{"compound": "a-InGaZnO4 with OH (reconstructed)", "system": "recoil ejection of Ga from the surface, Ga sitting 1.74 Å below the top atom, 4-fold coordinated to substrate O, kicked straight out along the normal, lateral cell area 1.16 nm², 0 K", "method": "r2SCAN molecular dynamics", "remark": "not checked against measurements; a learned potential made the glass", "estimated outward kinetic energy of the ejected Ga atom after a recoil of 16.41 eV [eV]": 0.49}